{"formula": "Rb2LiRhF6", "sg": "Fm-3m", "xc": "r²SCAN", "mean Bader charge (Rb) [e]": 0.91, "mean Bader charge (Li) [e]": 0.93, "mean Bader charge (Rh) [e]": 1.64, "mean Bader charge (F) [e]": -0.73}
{"formula": "Ca-Y-In compound Ca5YIn6", "sg": "Immm, no. 71", "xc": "r²SCAN", "field gradient Vzz (Y) [×10²¹ V/m²]": 1.10, "field gradient's asymmetry (Y)": 0.76}
{"formula": "C18H18FNO", "sg": "P-1, no. 2", "xc": "HSE06", "calculated band gap [eV]": 4.11}
{"formula": "C14H10Cl2N2", "sg": "P21/c, no. 14", "xc": "r2SCAN+rVV10", "energy of formation [eV/atom]": 0.03}